Calculated properties

According to r2SCAN, Al2GeMgN4 in No. 82 (lattice fixed to that of MgGa2GeN4) has a computed direct band gap of 3.288 eV.